DFT results

At the MACE-MPA-0 (machine-learned potential) level, BaMn2SbBi (space group P3m1) shows a ΔE_f of -0.15 eV per atom. According to SevenNet-0+D3(BJ) (machine-learned potential), Y2ScInN4 (yttrium scandium indium nitride) (space group R3m) has a ΔE_f of -1.42 eV per atom. At the PET-OMat-S (machine-learned potential) level, AuSi4 (gold silicide) (space group Ccce) shows a ΔE_f of 0.27 eV per atom. According to LDA, CoVS4 (cobalt vanadium sulfide) (space group Cmmm) has a ΔE_f of -0.68 eV per atom. According to PET-OMAD-S (machine-learned potential), sulvanite Cu3NbSe4 (space group P-43m) has a ΔE_f of -0.49 eV per atom. At the PBE level, IrPdGe (space group P-62m) shows a ΔE_f of -0.25 eV per atom. At the SevenNet-0 (machine-learned potential) level, NiCo3Si8 (nickel cobalt silicide) (space group Cmmm) shows a ΔE_f of -0.46 eV per atom. At the SevenNet-l3i5 (machine-learned potential) level, Al4PAs3 (space group Pmm2) shows a ΔE_f of -0.54 eV per atom. At the r2SCAN level, Sr3Ru2S7 (strontium ruthenium sulfide) (space group C2/m) (remark: doubtful: it includes the strain energy of another functional's geometry) shows a ΔE_f of -1.21 eV per atom. According to MACE-MPA-0 (machine-learned potential), TiCoAgAl (space group P4mm) has a ΔE_f of -0.29 eV per atom. According to r2SCAN, Co2GeSi2 (space group I4/mmm) (remark: doubtful: it includes the strain energy of another functional's geometry) has a ΔE_f of 0.12 eV per atom. At the PBEsol level, Zn6SnGe (space group Pmm2) shows a ΔE_f of 0.14 eV per atom. At the r2SCAN level, CuGaSeTe (space group I2_12_12_1) shows a ΔE_f of -0.44 eV per atom. At the SevenNet-l3i5 (machine-learned potential) level, BaSrSnTiO6 (space group Pmm2) shows a ΔE_f of -2.65 eV per atom. According to PET-OMat-S (machine-learned potential), PtPdTe4 (platinum palladium telluride) (space group P2/m) (remark: doubtful: it includes the strain energy of another functional's geometry) has a ΔE_f of -0.38 eV per atom. According to LAK, Co2CuIn (space group P3m1) (remark: doubtful: it includes the strain energy of another functional's geometry) has a ΔE_f of 0.38 eV per atom.